| Compound | Space group | Theory | Result | experiment |
|---|---|---|---|---|
| cubic Mo₃Tc | Fm-3m, cubic | DFT (LDA) | depth of absorption at 30.4 nm by TDDFT 5.0 nm; depth of absorption at 58.4 nm by TDDFT 5.5 nm; reflectance at 30.4 nm by TDDFT 5.49 %; reflectance at 58.4 nm by TDDFT 40.7 % | - |
| hexagonal LiGa₂ | P6₃/mmc, hexagonal | DFT-r2SCAN | density 4.77 g/cm³; energy above competing phases 22 meV/atom; cohesive energy 2.69 eV/atom; states at Fermi level 0.31 per eV per atom | - |
| CuS2 | Pnnm | r2SCAN+rVV10 | density 4.38 g/cm³; energy above competing phases -20 meV/atom; cohesive energy 3.64 eV/atom; states at Fermi level 0.41 per eV per atom | CuS2 (pyrite type, Pa-3): density = 4.24 g/cm³ |
| cubic RbMgScF₆ | F-43m, cubic | DFT-HSE06 | theoretical band gap 9.2 eV | - |
| tetragonal Pd₅InGe | P4/mmm, tetragonal | phonons alone in PBEsol, at 300 K | mean free path of electrons at 300 K 19.7 nm | - |
| AlB2-type ZrB₂ | - | DFT-PBEsol | density 6.20 g/cm³; states at Fermi level 0.09 per eV per atom | density = 6.1 g/cm³ (theoretical density) |
| trigonal Ga₃Si₂HSe₃ | P-3m1, trigonal | DD-r2SCANH with spin-orbit coupling | excess of the least direct gap over the band gap by DD-r2SCANH 0.00 eV | - |
| ZrSe2 | R-3m | DFT-HSE06 | theoretical band gap 0.9 eV | ZrSe2 (phase not stated): band gap = 1.2 eV (single crystal, 298 K, indirect, E perpendicular to c, optical transmission) |